Simulation summary

m-zirconium dioxide, Al$_{Zr}$–Al$_{Zr}$ pair, charge -1, spin 1/2, about C1 symmetry, nucleus: O with 1 Al at 1.84 Å and 2 Zr at 2.19 to 2.23 Å, 2.4 Å from the atom with the most spin by DFT-HSE06 (remark: this charge is never the stable one) -> ¹⁷O hyperfine coupling (A$_{xx}$ + A$_{yy}$ + A$_{zz}$)/3 -40.7 MHz, ¹⁷O anisotropic hfi parameter (A∥ − a)/2 -29.4 MHz, ¹⁷O C$_{Q}$ -2.60 MHz, asymmetry parameter η 0.57, net spin within the atom's Voronoi cell 0.173 electrons, s contribution to the site's PAW-sphere spin magnetisation 0.006 electrons